According to DFT (r2SCAN), Va_Ge⁰ (site 2 of 2) in PdCo₇Si₂Ge₂ in Pm (24-atom cell, from the pure elements) has a formation energy of 1.65 eV.

According to DFT-PBEsol, Va_Ba⁰ in Ba₂YHfO₆ in Fm-3m (40-atom cell, from the pure elements) has a formation energy of 8.53 eV.

According to DFT (r2SCAN), Va_Ti⁰ in TiCu₃Al₂ in P6₃/mmc (48-atom cell, from the pure elements) has a formation energy of 2.52 eV.

At the DFT-PBEsol level, Va_Y⁰ in CaY₆Se₈ in Fm-3m (60-atom cell, from the pure elements) (remark: doubtful) shows a formation energy of 1.51 eV.